RuNi3Al4 (P4/mmm) by HSE06 => bulk elastic modulus 182 GPa
AgCuIn2SeS3 (P1) by rev-vdW-DF2 (remark: doubtful: it includes the strain energy of another functional's geometry) => formation energy -0.49 eV per atom
hexagonal Li3P by GW (G0W0 from PBEsol) => calculated lowest direct band-gap energy E_dir 2.948 eV
TaNb2Al9 (Fmmm) by PET-MAD-S 1.6 (machine-learned potential) => formation energy -0.44 eV per atom
GaAlSb2 (Pmm2) by PET-MAD-S 1.6 (machine-learned potential) (remark: without LO-TO splitting) => highest Γ-point phonon frequency 323 cm^-1
MgScIrPt (F-43m) by r2SCAN+rVV10 (remark: doubtful) => DOS near EF (about ±0.2 eV) 0.287 states/eV per atom
CdGa4P4Se (R3m) by LDA => harmonic mean of the directional hole effective masses 0.208 m₀
YGaSe3 (P3m1) by r2SCAN+rVV10 (remark: doubtful: it includes the strain energy of another functional's geometry) => formation energy -1.38 eV per atom